Computed values

At the HSE06 + one-dimensional multiphonon theory level, interstitial Rh (Rh<sub>i</sub>) in monoclinic hafnium oxide (net spin 0 μB at charge +3 and 1 μB at charge +2) (remark: a lower electronic state was found; the host also self-traps holes; the repulsion is overstated; depends on where the coupling is taken; such values missed their lab check badly, and real capture can be far faster) shows a hole trapping cross-section at 300 K, direct multiphonon mechanism, trap charge +2 before capture of 2.8e-22 cm², a hole trapping cross-section at 150 K, direct multiphonon mechanism, trap charge +2 before capture of 7.4e-24 cm², a hole trapping cross-section at 450 K, direct multiphonon mechanism, trap charge +2 before capture of 1.5e-21 cm², a direct multiphonon hole capture coefficient at 300 K for the defect in charge state +2 of 1.9e-15 cm³/s and a local Arrhenius activation energy of the cross-section for capturing a hole at charge +2, near 300 K of 0.12 eV. According to HSE06 + one-dimensional multiphonon theory, a Fe dopant on an Al site (FeAl) in sapphire (alumina) (net spin 4 μB at charge +1 and 5 μB at charge 0, in a metastable form at charge +1) (remark: the carrier changes its orbital on the way; from an extrapolated curve; other routes probably dominate; such values missed their lab check badly, and real capture can be far faster) has a hole trapping cross-section at 300 K, direct multiphonon mechanism, trap charge 0 before capture of 9.8e-19 cm², a hole trapping cross-section at 150 K, direct multiphonon mechanism, trap charge 0 before capture of 1.5e-18 cm², a hole trapping cross-section at 450 K, direct multiphonon mechanism, trap charge 0 before capture of 7.3e-19 cm², a direct multiphonon hole capture coefficient at 300 K for the defect in charge state 0 of 7.8e-12 cm³/s and a local Arrhenius activation energy of the cross-section for capturing a hole at charge 0, near 300 K of -0.02 eV. According to r2SCAN + one-dimensional multiphonon theory with HSE06 coupling, Sc on Si's site in 4H-SiC [P63mc] (on the quasi-cubic site of Si, net spin 1 μB at charge 0 and 0 μB at charge -1) (remark: from an extrapolated curve; near or past the s-wave limit, so it only shows fast capture; such values missed their lab check badly, and real capture can be far faster) has a hole trapping cross-section at 300 K, direct multiphonon mechanism, trap charge -1 before capture of 1.6e-13 cm². At the DD-r2SCAN + one-dimensional multiphonon theory with HSE06 coupling level, a Sb dopant on a Si site (SbSi) in beta-silicon nitride (net spin 0 μB at charge -1 and 1 μB at charge -2) (remark: it has rearranged away from the named sites; such values missed their lab check badly, and real capture can be far faster) shows a direct non-radiative multiphonon capture cross-section for electrons at 300 K, defect initially in charge state -1 of 6.3e-21 cm². At the HISS + one-dimensional multiphonon theory with HSE06 coupling level, a W dopant on a Hf site (WHf) in HZO [Pc, no. 7] (net spin 3 μB at charge -1 and 2 μB at charge -2) (remark: one charge is never the lowest (negative U); from an extrapolated curve; such values missed their lab check badly, and real capture can be far faster) shows a direct non-radiative multiphonon capture cross-section for electrons at 300 K, defect initially in charge state -1 of 1.8e-17 cm². According to HISS + one-dimensional multiphonon theory with HSE06 coupling, interstitial Ge (Ge<sub>i</sub>) in silicon (net spin 1 μB at charge +1 and 0 μB at charge 0, in a metastable form at charge +1) (remark: one charge is never the lowest (negative U); from an extrapolated curve; such values missed their lab check badly, and real capture can be far faster) has a hole trapping cross-section at 300 K, direct multiphonon mechanism, trap charge 0 before capture of 2e-15 cm². At the HISS + one-dimensional multiphonon theory with HSE06 coupling level, a pair made of a Ga-on-Zn antisite and an O vacancy (GaZn–VO) in IGZO [P2/m, no. 10] (with its cations ordered, on the O site with 3 In + 1 Zn neighbours at a mean 2.12 Å, net spin 1 μB at charge +2 and 0 μB at charge +1, in a metastable form at charge +1) (remark: one charge is never the lowest (negative U); the pair isn't bound at some charges; one vibration describes it poorly; near or past the s-wave limit, so it only shows fast capture; such values missed their lab check badly, and real capture can be far faster) shows a direct non-radiative multiphonon capture cross-section for electrons at 300 K, defect initially in charge state +2 of 1.5e-11 cm². According to HSE06 + one-dimensional multiphonon theory, a C dopant on a Si site (CSi) in alpha-quartz silica [P3<sub>2</sub>21, no. 154] (net spin 1 μB at charge +1 and 0 μB at charge 0) (remark: one vibration describes it poorly; from an extrapolated curve; near or past the s-wave limit, so it only shows fast capture; such values missed their lab check badly, and real capture can be far faster) has a hole trapping cross-section at 300 K, direct multiphonon mechanism, trap charge 0 before capture of 1.8e-22 cm², a hole trapping cross-section at 450 K, direct multiphonon mechanism, trap charge 0 before capture of 4.4e-20 cm², a direct multiphonon hole capture coefficient at 300 K for the defect in charge state 0 of 1e-15 cm³/s and a local Arrhenius activation energy of the cross-section for capturing a hole at charge 0, near 300 K of 0.41 eV. At the DD-r2SCAN + one-dimensional multiphonon theory with HSE06 coupling level, a pair made of substitutional Sn and interstitial H (Sn<sub>Ge</sub>–H<sub>i</sub>) in germanium (net spin 0 μB at charge +1 and 1 μB at charge 0, in a metastable form at charge +1) (remark: one charge is never the lowest (negative U); the pair isn't bound at some charges; one charge would lose its carrier to a band; the carrier changes its orbital on the way; such values missed their lab check badly, and real capture can be far faster) shows a hole trapping cross-section at 300 K, direct multiphonon mechanism, trap charge 0 before capture of 2.2e-16 cm². At the r2SCAN + one-dimensional multiphonon theory with HSE06 coupling level, an O vacancy (VO) in hexagonal lanthanum oxide [P-3m1, no. 164] (on the O site with 4 La neighbours at a mean 2.39 Å, net spin 1 μB at charge -1 and 2 μB at charge -2, in a metastable form at charge -1) (remark: one charge is never the lowest (negative U); the spin is unsure; a real capture probably passes through an excited state; such values missed their lab check badly, and real capture can be far faster) shows a direct non-radiative multiphonon capture cross-section for electrons at 300 K, defect initially in charge state -1 of 1e-16 cm². According to r2SCAN + one-dimensional multiphonon theory with HSE06 coupling, interstitial Ir (Ir<sub>i</sub>) in gallium nitride (net spin 0 μB at charge +1 and 1 μB at charge 0) (remark: a lower electronic state was found; depends on where the coupling is taken; such values missed their lab check badly, and real capture can be far faster) has a hole trapping cross-section at 300 K, direct multiphonon mechanism, trap charge 0 before capture of 2.1e-16 cm². According to r2SCAN + one-dimensional multiphonon theory with HSE06 coupling, interstitial H (H<sub>i</sub>) in aluminum nitride (net spin 0 μB at charge +1 and 1 μB at charge 0, in a metastable form at charge +1) (remark: one charge is never the lowest (negative U); the carrier changes its orbital on the way; one vibration describes it poorly; from an extrapolated curve; other routes probably dominate; such values missed their lab check badly, and real capture can be far faster) has a direct non-radiative multiphonon capture cross-section for electrons at 300 K, defect initially in charge state +1 of 5.3e-15 cm².